With PBEsol+SOC, we obtain for C_B in SrCaPt8B2 (P6/mmm, no. 191) (dopant: C, 25%) an electronic density of states near the Fermi level (within about 0.4 eV) of 0.515 states/eV per atom.
Calculations on NiPd2Zn3 (P4/mmm, no. 123) with DFT (LDA) yield an electronic density of states near the Fermi level (within about 0.4 eV) of 0.302 states/eV per atom.
With DFT (LDA), we obtain for Ta_Hf (12-fold site) in Hf6VAs2 (P31m, no. 157) (1 out of 18) an electronic density of states near the Fermi level (within about 0.4 eV) of 0.763 states/eV per atom.
With hybrid DFT (HSE06), we obtain for neutral Pd_Mg in Mg2TiPd9 (P4/mmm, no. 123) (48-atom host supercell) an electronic density of states near the Fermi level (within about 0.4 eV) of 0.558 states/eV per atom.
With r2SCAN+rVV10, we obtain for Nb8Ni (I4/mmm, no. 139) an electronic density of states near the Fermi level (within about 0.4 eV) of 0.970 states/eV per atom.
Calculations on Nb_Hf (13-fold site) in Hf6CoZn2 (P-62m, no. 189) (dopant: Nb, 16.7%) with DFT (LDA) yield an electronic density of states near the Fermi level (within about 0.4 eV) of 1.108 states/eV per atom.
With hybrid DFT (HSE06), we obtain for B_N (next to 6 Nb) in ZrNb3N4 (P-6m2, no. 187) (1 out of 16) an electronic density of states near the Fermi level (within about 0.4 eV) of 0.246 states/eV per atom.
With hybrid DFT (HSE06), we obtain for HfTa2WSi2 (Fmm2, no. 42) an electronic density of states near the Fermi level (within about 0.4 eV) of 0.448 states/eV per atom.
With WC, we obtain for Ag_Zn (9-fold site) in LaRh2Zn5 (Immm, no. 71) (1 out of 20) an electronic density of states near the Fermi level (within about 0.4 eV) of 0.460 states/eV per atom.
With hybrid DFT (HSE06), we obtain for La4As2TeS (Imma, no. 74) an electronic density of states near the Fermi level (within about 0.4 eV) of 0.330 states/eV per atom.
Calculations on neutral V_Ni (site 1 of 4) in La3YNi8 (Cm, no. 8) (36-atom host supercell) with DFT-PBEsol yield an electronic density of states near the Fermi level (within about 0.4 eV) of 0.684 states/eV per atom.
Calculations on neutral V_Ga (12-fold site) in Co5Ga6 (C2/m, no. 12) (33-atom host supercell) with DFT (r2SCAN) yield an electronic density of states near the Fermi level (within about 0.4 eV) of 0.482 states/eV per atom.
Calculations on Ir2Co2PbGeO12 (P31m) with MS1 yield an electronic density of states near the Fermi level (within about 0.4 eV) of 0.553 states/eV per atom and a highest spin moment of any atom of 0.231 μ_B.
Calculations on neutral Si_Ge (next to 3 Ge, 2 Si, 2 Ti and 3 V) in Ti3VGe4Si4 (C2, no. 5) (36-atom host supercell) with SOGGA11 yield an electronic density of states near the Fermi level (within about 0.4 eV) of 0.362 states/eV per atom.
With DFT (LDA), we obtain for Pb_Ga in La2GaAl5 (Amm2, no. 38) (1 out of 4) an electronic density of states near the Fermi level (within about 0.4 eV) of 0.310 states/eV per atom.
With BLYP, we obtain for neutral V_Cu (14-fold site) in CoNi3Cu2Al6 (Amm2, no. 38) (24-atom host supercell) an electronic density of states near the Fermi level (within about 0.4 eV) of 0.414 states/eV per atom.